First-principles data

## Al6Ga2Ru in P31m, neutral interstitial nitrogen (N_i), supercell size: 27 atoms
r²SCAN results
DOS within ~0.4 eV of E_F: 0.273 states/eV per atom

## Zn3AuSr2 in Fmmm
r²SCAN results
DOS within ~0.4 eV of E_F: 0.591 states/eV per atom

## TaZr2S5Te in Cm
rev-vdW-DF2 results
DOS within ~0.4 eV of E_F: 0.408 states/eV per atom

## Ga3Sc5 in C2/m, substitutional indium impurity at the gallium site (In_Ga) (site 2 of 2), 1 of 12 replaced
r²SCAN results
DOS within ~0.4 eV of E_F: 0.827 states/eV per atom

## Hf3Te in P1, neutral hafnium vacancy (V_Hf) (next to 10 Hf and 3 Te), supercell size: 32 atoms
HSE12s results
DOS within ~0.4 eV of E_F: 0.566 states/eV per atom

## Co3Si in P63/mmc
r2SCAN+rVV10 results
DOS within ~0.4 eV of E_F: 1.043 states/eV per atom

## Ag4LaMg2Ca in R-3m, neutral antisite magnesium on the lanthanum sublattice (Mg_La), supercell size: 32 atoms
r²SCAN results
DOS within ~0.4 eV of E_F: 0.508 states/eV per atom

## Au2Pt7Sr3 in C2/m, neutral platinum vacancy (V_Pt) (6-fold site), supercell size: 36 atoms
vdW-DF3-opt1 results
DOS within ~0.4 eV of E_F: 0.485 states/eV per atom

## GaRuSr2 in R3m, substitutional aluminum impurity at the gallium site (Al_Ga), 14.3% Al doping
HSE06 results
DOS within ~0.4 eV of E_F: 0.569 states/eV per atom

## IrZr3 in C2, substitutional copper impurity at the iridium site (Cu_Ir), 1 of 8 replaced
r2SCAN+rVV10 results
DOS within ~0.4 eV of E_F: 1.082 states/eV per atom

## Ge5Se6 in C2/m
LDA results
DOS within ~0.4 eV of E_F: 0.417 states/eV per atom

## Co6MgP4 in P-6m2, substitutional tellurium impurity at the phosphorus site (Te_P) (9-fold site), 1 of 12 replaced
PBEsol results
DOS within ~0.4 eV of E_F: 0.610 states/eV per atom